Task: estimate the DFT (r2SCAN) result for a Ga atom (bonded to 4 O; 2.98 Å from the defect) at interstitial H (charge +1; as a hydroxyl; nearest metals In at 2.5 Å, Zn at 2.5 Å, Zn at 2.7 Å, Zn at 2.7 Å and In at 2.7 Å) in amorphous InGaZnO4 (cooled at 270 K/ps) (remark: such values missed their lab check; a learned potential made the glass).
Answer: ⁷¹Ga quadrupole coupling C_Q (eQV_zz/h) 20.3 MHz and electric field gradient asymmetry parameter 0.48